First-principles data

* CuS7SnTb3 in P63, N substituting for S (N_S), Wyckoff position 2b at (1/3, 2/3, 0.81): r2SCAN with HSE06 band edges (remark: further charges may be stable; 4f levels left out) (0/-1) CTL above the VBM 0.79 eV, (0/-1) CTL below the CBM 1.77 eV
* DyRbS2 in R-3m, S-site vacancy (V_S): DD-RSH-CAM (remark: further charges may be stable; 4f levels left out) (+2/+1) CTL above the VBM 2.45 eV, (+2/+1) CTL below the CBM 1.49 eV, (+1/0) CTL above the VBM 3.40 eV, (+1/0) CTL below the CBM 0.55 eV
* MgSnP2 in I-42d, (101) surface, ending in half a plane of P over Mg, P and Sn, from the bulk band edges: HSE06 CBM depth below vacuum 3.09 eV
* chalcopyrite ZnSiAs2 in I-42d, P on Si's site: r2SCAN with HSE06 band edges number of unpaired electrons (q = +1) 0.00, number of unpaired electrons (q = 0) 1, number of unpaired electrons (q = -1) 0.00